First-principles data

| Compound | System | Method | Remark | Result |
|---|---|---|---|---|
| non-polar orthorhombic (Pbcn) HfO2 with Sn on 25% of the cation sites | stress-free, one quasi-random Hf24Sn8O64 cell | HSE06 on r²SCAN+rVV10 geometries | not checked against measurements | calculated band gap (counting any defect levels) 5.54 eV |
| MoOCl4(a) + SiH3(a) → MoOCl3(a) + SiH3Cl(a) on a Mo(321) surface | - | r²SCAN+rVV10//rev-vdW-DF2 | the same calculation in rev-vdW-DF2 missed its lab check; only an estimate, as no saddle converged; further bonds break past the saddle | activation barrier from the separately adsorbed reactants 0.67 eV |